With HSE06 hybrid DFT, we obtain for a V(Ge) center in rutile germania (charge -2, spin 1, about Ci symmetry, nucleus: Ge with 6 O at 1.74 to 1.96 Å, 1.9 Å from the atom with the most spin, mean of 2 alike) a ⁷³Ge NQCC (eQV_zz/h) of 35.8 MHz, an asymmetry parameter of the electric-field-gradient (EFG) tensor of 0.30, a Voronoi spin population of the atom of -0.007 electrons, a site-projected net spin of s character (PAW sphere) of -0.004 electrons, a l = 1 component of the spin population in the atom's PAW sphere of -0.008 electrons and a d-orbital spin population in the atom's PAW sphere of -0.001 electrons.

Calculations on the (N(O) + Ge(Si)) complex in alpha-quartz silicon dioxide (No. 154) (charge 0, spin 1/2, about C1 symmetry, nucleus: Ge with 3 O at 1.73 Å and 1 N at 1.80 Å, part of the defect, 1.8 Å from the atom with the most spin) with DD-PBE0 on HSE06 geometries yield a ⁷³Ge NQCC (eQV_zz/h) of 22.4 MHz and a Voronoi spin population of the atom of 0.002 electrons.